- amorphous InGaZnO4 of low density (5.24 g/cm³), O atom (bonded to 1 In, 1 Ga and 1 Zn; to 2 In, 1 Ga and 1 Zn without the defect; 2.74 Å from the defect) at an O vacancy holding one H (charge +1; as H on metal; the missing O was bonded to 1 In, 2 Ga and 1 Zn; nearest metals Ga at 2.0 Å, Ga at 2.0 Å, Zn at 2.1 Å, In at 2.4 Å and Zn at 3.7 Å): HSE06 on r2SCAN geometries (remark: such values missed their lab check; a learned potential made the glass; the structure isn't a minimum in HSE06) nuclear quadrupole coupling constant C_Q of ¹⁷O 4.62 MHz
- a-InGaZnO (In:Ga:Zn = 3:1:1), O atom (bonded to 1 In, 1 Ga and 1 Zn at 1.80 to 2.17 Å), pristine, quenched model 4: r2SCAN with semicore states (remark: such values missed their lab check; a learned potential made the glass) nuclear quadrupole coupling constant C_Q of ¹⁷O 4.78 MHz
- amorphous In-Ga-Zn oxide (In:Ga:Zn = 1:3:6), O atom (bonded to 1 Ga and 2 Zn; 3.23 Å from the defect) at an O vacancy holding one H (charge +1; as H on metal; the missing O was bonded to 2 Ga and 2 Zn; nearest metals Ga at 1.9 Å, Zn at 2.1 Å, Zn at 2.5 Å, Ga at 3.0 Å and Zn at 3.1 Å): HSE06 on r2SCAN geometries (remark: such values missed their lab check; a learned potential made the glass) nuclear quadrupole coupling constant C_Q of ¹⁷O 5.13 MHz
- a-InGaZnO (In:Ga:Zn = 2:2:1), O atom (bonded to 1 In, 1 Ga and 1 Zn at 1.84 to 2.14 Å), pristine, quenched model 2: HSE06 on r2SCAN geometries (remark: such values missed their lab check; a learned potential made the glass) nuclear quadrupole coupling constant C_Q of ¹⁷O 4.90 MHz
- a-InGaZnO (In:Ga:Zn = 4:1:1), O atom (bonded to 2 In and 1 Ga; 2.82 Å from the defect) at interstitial H (charge -1; as a hydroxyl; nearest metals In at 2.4 Å, In at 2.4 Å, In at 2.5 Å, In at 2.9 Å and Ga at 3.0 Å): HSE06 on r2SCAN geometries (remark: such values missed their lab check; a learned potential made the glass; metals trap two of the electrons, and in HSE06 such forms are almost never as stable as charge +1; includes a lasting rearrangement of the glass) nuclear quadrupole coupling constant C_Q of ¹⁷O 5.65 MHz
- amorphous In-Ga-Zn oxide (In:Ga:Zn = 2:1:1), O atom (bonded to 2 In and 1 Ga; 3.73 Å from the defect) at an O vacancy (charge 0; the missing O was bonded to 2 In and 1 Ga; nearest metals Ga at 1.6 Å, In at 1.9 Å, In at 2.6 Å, Zn at 2.7 Å and Zn at 2.9 Å): LAK on r2SCAN geometries (remark: such values missed their lab check; a learned potential made the glass) nuclear quadrupole coupling constant C_Q of ¹⁷O 5.49 MHz
- a-InGaZnO (In:Ga:Zn = 4:2:3), O atom (bonded to 2 In and 2 Zn at 1.96 to 2.12 Å), pristine, quenched model 4: LAK on r2SCAN geometries (remark: such values missed their lab check; a learned potential made the glass) nuclear quadrupole coupling constant C_Q of ¹⁷O -1.54 MHz
- amorphous In-Ga-Zn oxide (In:Ga:Zn = 1:3:2), O atom (bonded to 1 In, 1 Ga and 1 Zn; to 1 In, 2 Ga and 1 Zn without the defect; 3.12 Å from the defect) at an O vacancy (charge 0; the missing O was bonded to 3 In and 1 Ga; nearest metals Ga at 1.7 Å, In at 2.2 Å, In at 2.5 Å, In at 2.6 Å and Zn at 3.1 Å): HSE06 on r2SCAN geometries (remark: such values missed their lab check; a learned potential made the glass) nuclear quadrupole coupling constant C_Q of ¹⁷O 5.78 MHz
- amorphous Ga-Zn-O with Ga:Zn = 1:2, O atom (bonded to 1 Ga and 3 Zn at 1.86 to 2.10 Å), pristine, quenched model 1: LAK on r2SCAN geometries (remark: such values missed their lab check; a learned potential made the glass) nuclear quadrupole coupling constant C_Q of ¹⁷O -1.75 MHz
- amorphous Ga-Zn-O with Ga:Zn = 2:1, O atom (bonded to 3 Ga; 2.94 Å from the defect) at interstitial H (charge -1; as a hydroxyl; nearest metals Ga at 2.4 Å, Zn at 2.4 Å, Ga at 2.7 Å, Ga at 2.9 Å and Ga at 2.9 Å): LAK on r2SCAN geometries (remark: such values missed their lab check; a learned potential made the glass; metals trap two of the electrons, and in HSE06 such forms are almost never as stable as charge +1; includes a lasting rearrangement of the glass) nuclear quadrupole coupling constant C_Q of ¹⁷O 4.38 MHz
- a-InGaZnO (In:Ga:Zn = 1:4:1), O atom (bonded to 3 Ga and 1 Zn; 3.10 Å from the defect) at interstitial H (charge -1; as H on metal; nearest metals Zn at 1.6 Å, Ga at 1.8 Å, Ga at 2.7 Å, Ga at 3.4 Å and Ga at 3.4 Å): LAK on r2SCAN geometries (remark: such values missed their lab check; a learned potential made the glass; usually not the lowest form at this charge; the sign means little, as η is near 1) nuclear quadrupole coupling constant C_Q of ¹⁷O -2.26 MHz
- a-InGaZnO (In:Ga:Zn = 10:1:1), O atom (bonded to 3 In and 1 Zn; 2.61 Å from the defect) at interstitial H (charge -1; as H on metal; nearest metals In at 1.7 Å, In at 2.2 Å, Zn at 2.3 Å, Zn at 3.4 Å and In at 3.5 Å): HSE06 on r2SCAN geometries (remark: such values missed their lab check; a learned potential made the glass; usually not the lowest form at this charge; includes a lasting rearrangement of the glass) nuclear quadrupole coupling constant C_Q of ¹⁷O -1.53 MHz
- a-InGaZnO (In:Ga:Zn = 2:1:2), O atom (bonded to 2 In, 1 Ga and 1 Zn; 2.87 Å from the defect) at interstitial H (charge +1; as a hydroxyl; nearest metals Ga at 2.3 Å, Zn at 2.5 Å, In at 2.5 Å, Ga at 2.6 Å and Zn at 2.9 Å): LAK on r2SCAN geometries (remark: such values missed their lab check; a learned potential made the glass) nuclear quadrupole coupling constant C_Q of ¹⁷O 2.53 MHz
- amorphous In-Ga oxide (In:Ga = 3:1), O atom (bonded to 3 In; 3.25 Å from the defect) at an O vacancy (charge +2; the missing O was bonded to 2 In and 2 Ga; nearest metals In at 2.2 Å, Ga at 2.4 Å, In at 2.5 Å, Ga at 2.6 Å and Ga at 3.4 Å): LAK on r2SCAN geometries (remark: such values missed their lab check; a learned potential made the glass; includes a lasting rearrangement of the glass) nuclear quadrupole coupling constant C_Q of ¹⁷O 3.63 MHz
- amorphous In-Ga-O with In:Ga = 1:1, O atom (bonded to 3 In and 1 Ga; 3.25 Å from the defect) at interstitial H (charge +1; as a hydroxyl; nearest metals Ga at 2.4 Å, In at 2.7 Å, In at 2.8 Å, Ga at 3.1 Å and Ga at 3.3 Å): r2SCAN (remark: such values missed their lab check; a learned potential made the glass) nuclear quadrupole coupling constant C_Q of ¹⁷O 3.38 MHz, ηQ 0.75
- amorphous In-Zn-O with In:Zn = 2:1, O atom (bonded to 2 In and 1 Zn at 1.99 to 2.05 Å), pristine, quenched model 1: HSE06 on r2SCAN geometries (remark: such values missed their lab check; a learned potential made the glass) nuclear quadrupole coupling constant C_Q of ¹⁷O 4.94 MHz
- amorphous In-Ga-Zn oxide (In:Ga:Zn = 3:1:2), O atom (bonded to 2 In and 2 Zn; 2.72 Å from the defect) at interstitial H (charge -1; as H on metal; nearest metals In at 1.8 Å, In at 2.0 Å, In at 2.8 Å, In at 3.0 Å and In at 3.4 Å): r2SCAN (remark: such values missed their lab check; a learned potential made the glass; usually not the lowest form at this charge; includes a lasting rearrangement of the glass) nuclear quadrupole coupling constant C_Q of ¹⁷O 1.54 MHz, ηQ 0.85
- a-InGaZnO (In:Ga:Zn = 1:1:4), O atom (bonded to 1 In, 1 Ga and 1 Zn; 3.77 Å from the defect) at an O vacancy (charge +2; the missing O was bonded to 1 In, 1 Ga and 1 Zn; nearest metals Ga at 1.9 Å, In at 2.1 Å, Zn at 2.3 Å, Zn at 3.2 Å and Zn at 3.3 Å): HSE06 on r2SCAN geometries (remark: such values missed their lab check; a learned potential made the glass; includes a lasting rearrangement of the glass) nuclear quadrupole coupling constant C_Q of ¹⁷O 5.79 MHz
- amorphous form of In₂O₃, O atom (bonded to 4 In at 2.11 to 2.59 Å) (the higher in coupling of 2 such), pristine, quenched model 4: r2SCAN with semicore states (remark: such values missed their lab check; a learned potential made the glass) nuclear quadrupole coupling constant C_Q of ¹⁷O 3.76 MHz
- amorphous form of Ga₂O₃, O atom (bonded to 3 Ga; 3.23 Å from the defect) at interstitial H (charge +1; as a hydroxyl; nearest metals Ga at 2.5 Å, Ga at 2.7 Å, Ga at 2.8 Å, Ga at 2.8 Å and Ga at 2.8 Å): LAK on r2SCAN geometries (remark: such values missed their lab check; a learned potential made the glass) nuclear quadrupole coupling constant C_Q of ¹⁷O 6.21 MHz
- amorphous In-Zn-O with In:Zn = 1:1, O atom (bonded to 1 In and 3 Zn; 2.71 Å from the defect) at interstitial H (charge -1; as H on metal; nearest metals Zn at 1.8 Å, In at 1.9 Å, Zn at 2.0 Å, Zn at 3.0 Å and In at 3.1 Å): LAK on r2SCAN geometries (remark: such values missed their lab check; a learned potential made the glass; it may ionize in a larger cell; usually not the lowest form at this charge) nuclear quadrupole coupling constant C_Q of ¹⁷O 1.98 MHz
- a-InGaZnO (In:Ga:Zn = 2:3:1), O atom (bonded to 1 In, 1 Ga and 2 Zn; 3.18 Å from the defect) at an O vacancy (charge 0; the missing O was bonded to 1 In, 1 Ga and 1 Zn; nearest metals Ga at 1.4 Å, Zn at 2.0 Å, In at 2.0 Å, In at 3.3 Å and Zn at 3.4 Å): HSE06 on r2SCAN geometries (remark: such values missed their lab check; a learned potential made the glass) nuclear quadrupole coupling constant C_Q of ¹⁷O -2.88 MHz
- a-InGaZnO (In:Ga:Zn = 2:1:3), O atom (bonded to 2 In and 2 Zn at 2.02 to 2.22 Å), pristine, quenched model 1: r2SCAN (remark: such values missed their lab check; a learned potential made the glass) nuclear quadrupole coupling constant C_Q of ¹⁷O 3.04 MHz, ηQ 0.65
- amorphous Ga-Zn-O with Ga:Zn = 1:1, O atom (bonded to 2 Ga and 1 Zn; 3.51 Å from the defect) at interstitial H (charge +1; as a hydroxyl; nearest metals Zn at 2.3 Å, Zn at 2.4 Å, Zn at 2.5 Å, Zn at 2.8 Å and Zn at 3.2 Å): LAK on r2SCAN geometries (remark: such values missed their lab check; a learned potential made the glass) nuclear quadrupole coupling constant C_Q of ¹⁷O 5.30 MHz